Calculated properties

| formula | system | functional | remark | result |
|---|---|---|---|---|
| phosphosilicate glass with one P to eight Si (modelled as Si32P4O74) | reaction P-O + H2O → P-OH + H-O of one molecule with one P-O bond, at one 1.57 Å bond picked as typical, with the attacked P bonded to 4 O, and the leaving O to 1 P and 1 Si at an angle of 132° to the bond, with the molecule beside it, before it reacts | r2SCAN+rVV10 | the glass is a bond-switching model | P–O distance (attacked atom to leaving atom) 1.57 Å; P(attacked)–O(molecule) distance 5.87 Å; distance between the O of the molecule and the transferred H 0.98 Å; d(O_leaving–H_transferred) 5.92 Å |
| BPSG with an atomic ratio B:P:Si = 3:2:14 (modeled as Si₂₈B₆P₄O₇₅) | reaction P-O + NH3 → P-NH2 + H-O of one molecule with one P-O bond, at one 1.58 Å bond picked as typical, with the attacked P bonded to 4 O, and the leaving O to 1 B and 1 P at an angle of 140° to the bond, at the transition state | r2SCAN+rVV10 | the glass is a bond-switching model; other bonds change too | P–O distance (attacked atom to leaving atom) 2.46 Å; P(attacked)–N(molecule) distance 1.75 Å; distance between the N of the molecule and the transferred H 1.06 Å; d(O_leaving–H_transferred) 2.10 Å |